Computed values

G0W0@r2SCAN + r2SCAN relaxation energies gives Cu_C in 4H-silicon carbide (P6₃mc, no. 186) (at the 2a Wyckoff position with 4 Si nearest neighbours, average distance 1.89 Å) (remark: less sure for a partly filled d or f shell; an unsure finite-size correction; a charge may not be stable; the host's gap may be too narrow; not converged with the cell's size; not checked against measurements) a trap level Et − Ev (+3/+2) of 1.21 eV.
G0W0@r2SCAN + r2SCAN relaxation energies predicts that Ir on Si's site in diamond cubic Si (Fd-3m) (remark: spin-orbit coupling matters here, and is left out; less sure for a partly filled d or f shell; not converged with the cell's size; not checked against measurements) has a trap level Et − Ev (+1/0) of 0.66 eV. In experiments on Si (Fd-3m), the defect level below the conduction band is 0.62 eV (for Ir, donor, substitutional, DLTS).
r2SCAN+rVV10+SOC gives S-substitutional C in freestanding ML GaS (remark: such values missed their lab check) a trap level Et − Ev (0/-1) of 1.44 eV, a trap depth Ec − Et (0/-1) of 1.37 eV, a Fermi-level position of the 0/-1 charge-state transition, with the vacuum level as zero of -5.05 eV, a trap level Et − Ev (-1/-2) of 3.43 eV, a trap depth Ec − Et (-1/-2) of -0.63 eV and a Fermi-level position of the -1/-2 charge-state transition, with the vacuum level as zero of -3.06 eV.
r2SCAN with HSE06 band edges gives N_O in tetragonal perovskite BTO (at the 2c position, 2 × Ti at ⟨d⟩ = 1.99 Å) (remark: the perfect host is probably unstable at 0 K; an unsure finite-size correction; the host's gap is unsure; this method missed its lab check) a trap level Et − Ev (+5/+4) of 0.48 eV and a trap depth Ec − Et (+5/+4) of 2.83 eV.
DFT-r2SCAN gives V_O–Hᵢ in hafnia (Pca2₁, no. 29) (most stable geometry for each charge state) (remark: its two charges lie on unlike sites or axes; not checked against measurements) a trap level Et − Ev (-1/-3) of 4.72 eV, a dε(-1/-3)/dP, referenced to the VBM of 20 meV/GPa and a shift per unit pressure of the (-1/-3) trap depth measured from the conduction band edge, EC − ET of -9 meV/GPa.
DFT-HSE06 predicts that Mg-for-W substitution in a freestanding 2H-phase WS₂ monolayer (remark: a charge is only barely stable; such values missed their lab check) has a trap level Et − Ev (-1/-2) of 2.28 eV, a trap depth Ec − Et (-1/-2) of 0.09 eV and a Fermi-level position of the -1/-2 charge-state transition, with the vacuum level as zero of -3.84 eV.
DD-RSH-CAM gives F_As in ZB gallium arsenide (remark: spin-orbit coupling matters here, and is left out) a trap level Et − Ev (+2/0) of 0.47 eV and a trap depth Ec − Et (+2/0) of 1.10 eV.
DFT-r2SCAN predicts that Ti_Ga in monoclinic gallium(III) oxide (most stable geometry for each charge state) (remark: not checked against measurements) has a trap level Et − Ev (+1/0) of 2.98 eV, a dε(+1/0)/dP, referenced to the VBM of 15 meV/GPa and a shift per unit pressure of the (+1/0) trap depth measured from the conduction band edge, EC − ET of 30 meV/GPa.
HSE06 + a hydrogenic model with r2SCAN's band mass gives Hf_Cd in hawleyite (cadmium sulphide) (remark: spin-orbit coupling matters here, and is left out; less sure for a partly filled d or f shell) a trap level Et − Ev (+2/+1) of 2.00 eV, a trap depth Ec − Et (+2/+1) of 0.11 eV, a trap level Et − Ev (+1/0) of 2.08 eV and a trap depth Ec − Et (+1/0) of 0.03 eV.
rev-vdW-DF2 gives Cl on S's site in free-standing monolayer 1T-ZrS2 (remark: a shallow level, mostly set by the cell's size; depends on the cell's size; such values missed their lab check) a trap level Et − Ev (+1/0) of 0.94 eV, a trap depth Ec − Et (+1/0) of 0.20 eV and a Fermi-level position of the +1/0 charge-state transition, with the vacuum level as zero of -5.65 eV.
dielectric-dependent range-separated hybrid r2SCAN gives a vacancy of Pd in free-standing monolayer PdSe2 (pentagonal) (remark: such values missed their lab check) a trap level Et − Ev (+1/0) of 0.19 eV, a trap depth Ec − Et (+1/0) of 2.61 eV, a Fermi-level position of the +1/0 charge-state transition, with the vacuum level as zero of -6.11 eV, a trap level Et − Ev (0/-1) of 1.53 eV, a trap depth Ec − Et (0/-1) of 1.27 eV and a Fermi-level position of the 0/-1 charge-state transition, with the vacuum level as zero of -4.77 eV.
rev-vdW-DF2 gives a vacancy of Se beside a vacancy of Se across the layer in free-standing monolayer 2H-MoSe2 (remark: such values missed their lab check) a trap level Et − Ev (0/-1) of 1.31 eV, a trap depth Ec − Et (0/-1) of 0.19 eV and a Fermi-level position of the 0/-1 charge-state transition, with the vacuum level as zero of -4.23 eV.
DFT-HSE06 gives Ir_Zr in t-zirconium dioxide (remark: spin-orbit coupling matters here, and is left out; less sure for a partly filled d or f shell; the host's gap may be too narrow) a trap level Et − Ev (0/-1) of 3.35 eV, a trap depth Ec − Et (0/-1) of 2.39 eV, a trap level Et − Ev (-1/-3) of 3.70 eV and a trap depth Ec − Et (-1/-3) of 2.04 eV.
DD-RSH-CAM predicts that Au_Mo in molybdenite (molybdenum disulphide) (P6₃/mmc, no. 194) (remark: spin-orbit coupling matters here, and is left out; less sure for a partly filled d or f shell; a charge may not be stable; a lower state may be missing) has a trap level Et − Ev (-1/-2) of 1.27 eV and a trap depth Ec − Et (-1/-2) of 0.19 eV.
dielectric-dependent range-separated hybrid r2SCAN predicts that O on Bi's site in free-standing monolayer BiOCl (remark: such values missed their lab check) has a trap level Et − Ev (0/-1) of 1.26 eV, a trap depth Ec − Et (0/-1) of 3.67 eV, a Fermi-level position of the 0/-1 charge-state transition, with the vacuum level as zero of -7.54 eV, a trap level Et − Ev (-1/-2) of 2.88 eV, a trap depth Ec − Et (-1/-2) of 2.05 eV and a Fermi-level position of the -1/-2 charge-state transition, with the vacuum level as zero of -5.92 eV.
DFT-HSE06 gives interstitial W in ferroelectric LiNbO3 (R3c) (remark: a lower state may be missing; spin-orbit coupling matters here, and is left out; less sure for a partly filled d or f shell; a charge may not be stable; the host's gap is unsure; this method missed its lab check) a trap level Et − Ev (+1/0) of 4.24 eV and a trap depth Ec − Et (+1/0) of 0.99 eV.